Computed values

r²SCAN gives hexagonal SrCuP (strontium copper phosphide) [P6$_{3}$/mmc, #194] an average DOS within approximately ±0.2 eV of the Fermi level of 0.066 states/eV per atom.
PBE predicts that Fe2Co3Ni3 [Pmmm] (+2.4% uniaxial strain along [100], other dimensions held) has an average DOS within approximately ±0.2 eV of the Fermi level of 0.864 states/eV per atom, a spin polarization near the Fermi level of -64.76 %, a largest local spin magnetic moment μ$_{spin}$ of 2.735 μ_B, an energy difference ΔE with respect to the unstrained lattice of 4.871 meV/atom and a uniaxial tensile stress (negative in compression) of 5.991 GPa.
PBE gives tetragonal Ba$_{2}$TiTaO$_{6}$ (barium titanium tantalum oxide) [P4/mmm, #123] an average DOS within approximately ±0.2 eV of the Fermi level of 0.248 states/eV per atom and a spin polarization near the Fermi level of 7.59 %.
WC predicts that NiAs-type MoN (under biaxial strain of +2.25% in the (0001) plane) has an average DOS within approximately ±0.2 eV of the Fermi level of 0.467 states/eV per atom and an average Fermi velocity of 6.751 10⁵ m/s.
PBE gives TaVMoC2 [R3m] (+3% uniaxial strain along [1-100]) an average DOS within approximately ±0.2 eV of the Fermi level of 0.664 states/eV per atom, an energy difference ΔE with respect to the unstrained lattice of 10.40 meV/atom and a uniaxial tensile stress (negative in compression) of 9.710 GPa.
rSCAN gives an ultrathin sheet of SnTiS$_{2}$Se$_{2}$ an average DOS within approximately ±0.2 eV of the Fermi level of 0.180 states/eV per atom.
rev-vdW-DF2 predicts that hexagonal ZrCl$_{3}$ (zirconium chloride) [P6$_{3}$/mcm, #193] (under biaxial strain of +1.6% in the (0001) plane) (remark: doubtful: the k-points may have missed a band edge, or a crossing of bands) has an average DOS within approximately ±0.2 eV of the Fermi level of 0.259 states/eV per atom.
PBEsol gives tetragonal CaNi$_{2}$P$_{2}$ (calcium nickel phosphide) [I4/mmm, #139] (keeping the LaNi$_{2}$P$_{2}$ lattice) an average DOS within approximately ±0.2 eV of the Fermi level of 0.472 states/eV per atom, a ħω_p (directional average) of 4.497 eV, an intraband plasma frequency ω$_{p}$ (E ∥ ab) of 4.217 eV, a Drude ħω_p (c-axis component) of 5.010 eV, a ρ × λ (directional average) of 12.76 10⁻¹⁶ Ω m² and a (ρλ)_ab of 14.04 10⁻¹⁶ Ω m².
PBEsol predicts that AlGa3N2AsP [Cm] has an average DOS within approximately ±0.2 eV of the Fermi level of 0.030 states/eV per atom.
r2SCAN+rVV10 predicts that hexagonal PbSiN$_{2}$ [P$\bar{6}$m2, #187] has an average DOS within approximately ±0.2 eV of the Fermi level of 0.559 states/eV per atom and an average Fermi velocity of 4.507 10⁵ m/s.
PBEsol gives tetragonal LaRuSi (lanthanum ruthenium silicide) [P4/nmm, #129] ((001)-plane biaxial strain: -4.5%, cell clamped out of plane) an average DOS within approximately ±0.2 eV of the Fermi level of 0.836 states/eV per atom, an energy difference ΔE with respect to the unstrained lattice of 73.22 meV/atom and a mean in-plane stress σ$_{∥}$ (positive = tensile) of -12.46 GPa.
r2SCAN+rVV10 gives monoclinic PtPdSi$_{2}$ (platinum palladium silicide) [P2$_{1}$/m, #11] (under biaxial strain of -3% in the (001) plane) an average DOS within approximately ±0.2 eV of the Fermi level of 0.240 states/eV per atom.